Computed values

Crystal & Space group & Functional & Direction-averaged hole mass m_h (harmonic mean) [m0] \\
\hline
GePbSeTe & R3m & DFT (r2SCAN) & 0.267 \\